Simulation summary

Calculations on MoO2(NH2)Br* dissociation to MoO2(NH2)* and Br* on the Mo/N termination of β-Mo2N(001) with rev-vdW-DF2 (remark: this method puts whole depositions too far uphill) yield a ΔE_rxn (species adsorbed separately) of 0.21 eV.
Calculations on the reaction H* + H* → H2(g) (recombinative desorption) at the two atoms of one dimer (Ge-H and Ge-H) on otherwise clean germanium (001)-(2×1) surface (2.56 nm² surface cell) with rev-vdW-DF2//r2SCAN+rVV10 (remark: not checked against measurements; other bonds change too; the surface rearranged as it relaxed) yield an overall reaction energy, products separated of 0.82 eV, a ΔEr to the adsorbed product state, prior to desorption of 0.76 eV and a product desorption energy of 0.06 eV.
With optB88-vdW//rev-vdW-DF2, we obtain for the reaction Ta(HI)NI* → TaNI* + HI* on N-terminated ε-TaN(10-11) (remark: this method puts whole depositions too far uphill) a ΔE_rxn (species adsorbed separately) of -0.19 eV.
Calculations on the CH2CH* fragmentation step giving CH2* + CH* on an Ni(111) slab with optB88-vdW//rev-vdW-DF2 (remark: not checked against measurements) yield a ΔE_rxn (species adsorbed separately) of 0.06 eV.